single Cl atom inserted into amorphous Ta₅₀Si₂₀N₃₀, mean across supercells by r2SCAN on a learned potential's geometries (remark: a learned potential made the glass; too high, as those sites weren't relaxed in DFT) → median ΔE of the other sites relative to the lowest-energy site 3.69 eV